rev-vdW-DF2 run on CH3CH2OH adsorbed on Ir(111) precovered with 2.9 PF3 per nm², 1.03 nm² cell finished: shortest bond from adsorbate O to surface Ir = 2.24 Å, C-H bond length within the adsorbate = 1.10 Å, C-C bond length within the adsorbate = 1.51 Å, C-O bond length within the adsorbate = 1.46 Å, O-H bond length within the adsorbate = 0.98 Å